Calculated properties

[transition-state theory on r²SCAN+rVV10] amorphous TiO2 with 4.1 OH per nm², carrying the product of O-H* + MoOCl4 → O-MoOCl3* + HCl, reaction MoOCl3* + H2 → MoHOCl2* + HCl, 1.46 nm² cell, gas at 10 Pa (remark: not checked against measurements; one patch of a glass that a learned potential made; with estimated vibrations): Arrhenius-form activation energy for release of the gaseous product from the surface at 250 °C = 0.31 eV, log10 of the prefactor of desorption of the gaseous product in s⁻¹ at 250 °C = 14.1, log10[k_des(product) (s⁻¹)] at 250 °C = 11.2
[transition-state theory on rev-vdW-DF2//r²SCAN+rVV10] bare Cu(111), reaction Ru(tmm)(CO)3 → Ru(tmm)(CO)2* + CO* (Ru(tmm)(CO)3 = tricarbonyl(trimethylenemethane)ruthenium) at a full inhibitor layer of 1-hexene (bound by BuCHCH2 → C6H11* + ½ H2; 2.7 per nm²), less one molecule per cell,, 1.48 nm² cell, gas at 10 Pa (remark: not checked against measurements; an unconfirmed saddle; the inhibitors move aside, over an unknown barrier; with estimated vibrations): Arrhenius activation energy at 250 °C, relative to the adsorbed state = 0.50 eV, log10(k/s⁻¹) from the adsorbed state at 250 °C = 8.3, log10 kr (reverse reaction, kr in s⁻¹) at 250 °C = 1.8, log10 of forward reaction events per site per second at 250 °C, disregarding the reverse reaction = -1.2
[transition-state theory on r²SCAN+rVV10] clean Mo(110), reaction [C4H9S]* + AlCl3 → Cl* + [C4H9S]AlCl2* at a full inhibitor layer of butanethiol (bound by BuSH → C4H9S* + ½ H2; 5.9 per nm²), less one molecule per cell,, 1.54 nm² periodic slab, gas held at 10 Pa (remark: not checked against measurements; from a constrained structure, not a true saddle; other bonds change too; the rate leaves out the wait in a deeper state, so may be far too fast; the separated products may be too high; the top may be a constrained point on the way into the layer; with estimated vibrations): lg(r_net / s⁻¹) per site, competing pathways excluded, T = 150 °C = -0.5, lg(r_net / s⁻¹) per site, competing pathways excluded, T = 250 °C = -0.4, lg(r_net / s⁻¹) per site, competing pathways excluded, T = 350 °C = -0.3
[transition-state theory on HSE06-D3(BJ)//r²SCAN+rVV10] native cobalt oxide, modelled as wurtzite CoO(0001) with 5.7 bridging OH/nm², reaction C2H5O* → C2H4 + OH* at a full inhibitor layer of ethanol (bound by EtOH + OH* → C2H5O* + H2O; 5.7 per nm²), simulation cell cross-section 1.40 nm² (remark: r2SCAN+rVV10 missed its lab check on layers' densities and losses; the initial surface has a lower form; the reference surface relaxed to a lower form; with estimated vibrations): lg(k_forward/s⁻¹) at 250 °C = -5.1
[transition-state theory on ωB97M-V//r²SCAN+rVV10] hydroxylated monoclinic HfO2(-111) slab with a terminal OH density of 2.3 nm⁻² and a bridging OH density of 2.3 nm⁻², reaction MoCl5 → MoCl4* + Cl*, 1.31 nm² periodic slab, gas held at 10 Pa (remark: r2SCAN+rVV10 missed its lab check on sticking probabilities; a higher saddle may lie on the way; an unconfirmed saddle; from a constrained structure, not a true saddle; includes a rearrangement of the surface; other bonds change too; the product can fall back, so it assumes a further step that takes 1 s; the saddle covers only part of the step; the saddle may be that of another motion): lg(r_net / s⁻¹) per site, competing pathways excluded, T = 150 °C = 4.2, lg(r_net / s⁻¹) per site, competing pathways excluded, T = 250 °C = 4.1, lg(r_net / s⁻¹) per site, competing pathways excluded, T = 350 °C = 4.1, lg(r_net / s⁻¹) per site, competing pathways excluded, T = 450 °C = 3.9
[transition-state theory on r²SCAN+rVV10] product state of O-H* + Ru(EtCp)(dmpd) → O-Ru(EtCp)* + Hdmpd on a-Al2O3 at 7.2 OH nm⁻², H2 adsorbed, 1.11 nm² periodic slab, gas held at 10 Pa (remark: not checked against measurements; a bond of the adsorbed molecule is much longer than in the gas; one patch of a glass that a learned potential made; the slab has a lower form): log10 θeq of the intact molecule at 250 °C, neglecting reactions = -9.3
[transition-state theory on optB88-vdW//r²SCAN+rVV10] amorphous-like RuO2 layer on Ru(0001) with 3.8 surface OH per nm² (modelling Ru's native oxide), reaction Ru(EtCp)2 → C14H17Ru* + H* (by C-H scission; Ru(EtCp)2 = bis(ethylcyclopentadienyl)ruthenium) at a full inhibitor layer of butylphosphonic acid (bound by BuPO3H2 + OH* → PC4H10O3* + H2O; 3.8 per nm²), less one molecule per cell,, 1.57 nm² periodic slab, gas held at 10 Pa (remark: not checked against measurements; a higher saddle may lie on the way; an unconfirmed saddle; its electronic state is in doubt; one patch of a glass that a learned potential made; the reference layer relaxed to a lower form; with estimated vibrations): log10(k/s⁻¹) from the adsorbed state at 250 °C = -7.9
[transition-state theory on r²SCAN+rVV10] amorphous WO3 with 4.1 OH per nm² (a model of tungsten's native oxide), reaction O-H* + MoO2Cl2 → O-MoO2Cl* + HCl at a full inhibitor layer of butylphosphonic acid (bound by BuPO3H2 + OH* → PC4H10O3* + H2O; 1.4 per nm²), 1.46 nm² cell, gas at 10 Pa (remark: not checked against measurements; one patch of a glass that a learned potential made; with estimated vibrations): Arrhenius-form activation energy for release of the gaseous product from the surface at 400 °C = 0.36 eV, log10 of the prefactor of desorption of the gaseous product in s⁻¹ at 400 °C = 15.7, log10[k_des(product) (s⁻¹)] at 400 °C = 13.0
[optB88-vdW//r²SCAN+rVV10] clean Ru(0001), reaction Ru(tmm)(CO)3 → C7H5O3Ru* + H* (by C-H scission; Ru(tmm)(CO)3 = tricarbonyl(trimethylenemethane)ruthenium) at a full inhibitor layer of pinacolborane (bound by HBpin → BC6H12O2* + ½ H2; 2.5 per nm²), simulation cell cross-section 1.57 nm² (remark: not checked against measurements; the inhibitors move aside, over an unknown barrier; the top may be a constrained point on the way into the layer): ETS − E(separated reactants) = 1.39 eV, shift of the transition-state energy by the inhibitor, inhibited less uninhibited surface, each at its best site = 4.11 eV
[r²SCAN+rVV10] clean TiN(100), reaction C12H28NSi* → CH3* + C11H25NSi* at a full inhibitor layer of (dimethylamino)dimethyl(octyl)silane (bound by SiMe2(nOct)(NMe2) → SiC12H28N* + ½ H2; 1.1 per nm²), simulation cell cross-section 1.78 nm² (remark: the saddle may be that of another motion): dTS(Si–C) of the bond cleaved in the reaction = 2.59 Å, lower bound on the imaginary frequency of the transition state = 127 1/cm, zero-point energy (ZPE) correction to the activation barrier = -0.05 eV
[r²SCAN+rVV10] clean Co(0001), reaction CoCp(CO)2 → Co(CO)2* + C5H5* (CoCp(CO)2 = dicarbonyl(cyclopentadienyl)cobalt) at a full inhibitor layer of butanethiol (bound by BuSH → C4H9S* + ½ H2; 6.1 per nm²), simulation cell cross-section 1.47 nm² (remark: not checked against measurements; the inhibitors move aside, over an unknown barrier; the top may be a constrained point on the way into the layer): ETS − E(separated reactants) = 3.23 eV, shift of the transition-state energy by the inhibitor, inhibited less uninhibited surface, each at its best site = 5.92 eV
[transition-state theory on HSE06-D3(BJ)//r²SCAN+rVV10] H/Si(110) (1 H on each first-layer Si), reaction Si-H* + Ge2H6 → Si-GeH2(GeH3)* + H2, 1.25 nm² periodic slab, gas held at 10 Pa (remark: r2SCAN+rVV10 missed its lab check on sticking probabilities; a lower path may exist; with estimated vibrations): log10(k/s⁻¹) from the adsorbed state at 250 °C = -11.3
[transition-state theory on r²SCAN+rVV10] bare W-terminated WC(0001), MoO2Cl2 adsorbed on a full inhibitor layer of aniline (bound by aniline → C6H6N* + ½ H2; 3.4 per nm²), less one molecule per cell,, simulation cell cross-section 0.88 nm² (remark: not checked against measurements; the layer has a lower form; with estimated vibrations): Arrhenius activation energy of molecular desorption at 400 °C = 4.55 eV, log10 of the pre-exponential for desorption of the adsorbed molecule without reaction, in s⁻¹, at 400 °C = 18.4, log10 of the molecular desorption rate constant in s⁻¹ at 250 °C = -25.5, log10 of the molecular desorption rate constant in s⁻¹ at 400 °C = -15.7, log10 of the molecular desorption rate constant in s⁻¹ at 550 °C = -9.5
[ωB97M-V//r²SCAN+rVV10] β-Si3N4(0001) with 6.0 OH and 6.0 NH per nm², carrying the product of O-H* + Mo(NMe2)4 → O-Mo(NMe2)3* + HNMe2, reaction Mo(NMe2)3* + H2 → MoH(NMe2)2* + HNMe2, 1.50 nm² cell (remark: not checked against measurements; a bond of the adsorbed molecule is much longer than in the gas; the precursor's own reaction is doubtful; the slab has a lower form): activation energy from the adsorbed state = 0.86 eV
[r²SCAN+rVV10] clean W(110), reaction [C4H10O3P]H* + MoF6 → [C4H10O3P]MoF5* + HF at a full inhibitor layer of butylphosphonic acid (bound by BuPO3H2 → PC4H10O3* + ½ H2; 5.4 per nm²), simulation cell cross-section 1.48 nm² (remark: not checked against measurements; an unconfirmed saddle; its electronic state is in doubt): ETS − E(separated reactants) = -1.03 eV
[transition-state theory on ωB97M-V//r²SCAN+rVV10] methyl-functionalized amorphous SiO2 (model of SiOCH) with 2.8 Si-CH3/nm² and 1.4 OH/nm², reaction Ru(tmm)(CO)3 → Ru(tmm)(CO)2* + CO (Ru(tmm)(CO)3 = tricarbonyl(trimethylenemethane)ruthenium) at a full inhibitor layer of (3-aminopropyl)triethoxysilane (bound by APTES + H* → SiC7H18NO2* + C2H6O; 0.7 per nm²), 1.45 nm² periodic slab, gas held at 10 Pa (remark: not checked against measurements; one patch of a glass that a learned potential made; the slab may have a lower form; with estimated vibrations): log10(k/s⁻¹) from the adsorbed state at 250 °C = -3.4
[transition-state theory on optB88-vdW//r²SCAN+rVV10] clean Pt(111), reaction Ru(tmm)(CO)3 → Ru(tmm)(CO)2* + CO* (Ru(tmm)(CO)3 = tricarbonyl(trimethylenemethane)ruthenium) at a full inhibitor layer of pyridine (bound by pyridine → C5H4N* + ½ H2; 4.2 per nm²), less one molecule per cell,, 1.67 nm² periodic slab, gas held at 10 Pa (remark: not checked against measurements; from a constrained structure, not a true saddle; the inhibitors move aside, over an unknown barrier; the top may be a constrained point on the way into the layer; with estimated vibrations): Arrhenius activation energy at 250 °C, relative to the adsorbed state = 0.72 eV, log10(k/s⁻¹) from the adsorbed state at 250 °C = 5.1, log10 kr (reverse reaction, kr in s⁻¹) at 250 °C = 3.5, log10 of forward reaction events per site per second at 250 °C, disregarding the reverse reaction = -2.4
[rev-vdW-DF2//r²SCAN+rVV10] amorphous Si2N2O (1.7 NH2/nm², 3.4 OH/nm², 3.4 NH/nm²), tetrakis(tert-butoxo)hafnium adsorbed, simulation cell cross-section 1.18 nm² (remark: not checked against measurements; a lower, reacted state exists; crowded by its periodic images; one patch of a glass that a learned potential made; the slab has a lower form): energy of molecular adsorption, with negative values meaning bound = -1.03 eV